DFT results

At the MACE-MPA-0 (machine-learned potential) level, a neutral N-on-C antisite (N_{C}) (next to 4 Nb and 1 Ti) in TiNbCN in P-6m2, No. 187 (36-atom supercell, elemental reference states) shows a formation enthalpy of -1.35 eV. According to PBEsol, a neutral Sn vacancy (next to 2 Si and 2 Sn) in Sn3Ge8Si in Pmm2 (24-atom cell, from the pure elements) has a formation enthalpy of 1.60 eV. According to HSE06, a neutral Zr vacancy (V_{Zr}) (site 1 of 2) in ZrTiN2 in P-3m1, No. 164 (48-atom supercell, elemental reference states) (remark: doubtful: it includes the strain energy of another functional's geometry) has a formation enthalpy of 2.86 eV. According to r2SCAN, a neutral Te vacancy (Vac_{Te}) (site 3 of 4) in Mo2VReTe8 in Imm2, No. 44 (24-atom supercell, elemental reference states) (remark: doubtful: it includes the strain energy of another functional's geometry) has a formation enthalpy of 2.79 eV. According to optPBE-vdW, neutral interstitial Cu (Cu_{i}) in K2AcLaS4 in P2/m, No. 10 (32-atom supercell, elemental reference states) (remark: doubtful: it includes the strain energy of another functional's geometry) has a formation enthalpy of 2.36 eV. According to r²SCAN+D3(BJ), a neutral Hf-on-Zr antisite (Hf_{Zr}) (site 2 of 2) in Hf2Zr2TiS10 in Cm, No. 8 (30-atom supercell, elemental reference states) has a formation enthalpy of -0.10 eV. At the PBEsol level, a neutral Pd-on-Ga antisite (Pd_{Ga}) in Pd4CuGaAs in P4/mmm, No. 123 (28-atom supercell, elemental reference states) shows a formation enthalpy of 1.37 eV. According to HSE06, a neutral In-on-Ge antisite (In_{Ge}) in Sr3AuIn3Ge2 in P31m, No. 157 (27-atom supercell, elemental reference states) (remark: doubtful: it includes the strain energy of another functional's geometry) has a formation enthalpy of 0.73 eV. According to HSE06, a neutral Pb vacancy (next to 1 S, 2 Se and 2 Te) in Pb6S4SeTe in Cm (36-atom cell, from the pure elements) (remark: doubtful: it includes the strain energy of another functional's geometry) has a formation enthalpy of 1.85 eV. According to PBEsol, a neutral Mo-on-W antisite (Mo_{W}) (site 2 of 3) in W7Mo5 in Cmmm, No. 65 (supercell size: 24 atoms, chemical potential limit: Mo-rich) has a formation enthalpy of -0.01 eV. According to PBEsol, a neutral La vacancy (site 1 of 2) in SrLa2HfO6 in R3 (40-atom cell, from the pure elements) has a formation enthalpy of 12.07 eV. At the rVV10 level, a neutral S vacancy (V_{S}) (site 4 of 8) in TaWMo2S8 in Pm, No. 6 (24-atom supercell, elemental reference states) shows a formation enthalpy of 3.39 eV.